When CaRh₂Ge₂ (space group I4/mmm, #139) is calculated with r²SCAN, the formation energy is -0.87 eV/atom.
We ran r²SCAN on CaAl2C2 (space group P-3m1) and found that its calculated E_g (direct) is 2.22 eV.
We ran r²SCAN on LuIn₂ (space group P6/mmm, #191) and found that its atomic volume is 24.1 Å^3/atom.
We ran r²SCAN+rVV10 on SrSbS₂Cl (space group Pnma, #62) and found that its atomic volume is 26.2 Å^3/atom.
We ran PBEsol, of the electrons alone, at long wavelengths on rock salt lead(II) telluride (space group Fm-3m, #225) and found that its index of refraction is 5.510 and its n_max − n_min is 0.000. As measured, PbTe (Fm-3m) has a refractive index of 5.48 (at 18520 nm).
We ran r²SCAN on SrPt₃As (space group P4mm, #99) and found that its ρ_calc is 12.81 g cm⁻³, its energy above the lowest-energy combination of other phases is 27 meV/atom, its cohesive energy per atom is 5.12 eV/atom and its DOS at E_F is 0.62 per eV per atom.
We ran r²SCAN on LuMgIn (space group P-62m, #189) and found that its phonon-limited resistivity at 300 K along the most conductive direction (r2SCAN) is 15.70 μΩ-cm, its r2SCAN electrical resistivity anisotropy ratio (max/min) is 1.91, its r2SCAN electron-phonon resistivity at 77 K in the Ziman approximation is 4.55 μΩ-cm, its r2SCAN phonon-limited TCR at 300 K is 0.349 % per K, its Drude mean free time of electrons at 300 K from the r2SCAN functional is 40.8 fs and its r2SCAN plasma frequency is 2.28 eV.
When Ag₂Cd₅In₄Se₁₂ (space group I-4, #82) is calculated with HSE, the calculated bandgap energy is 1.34 eV.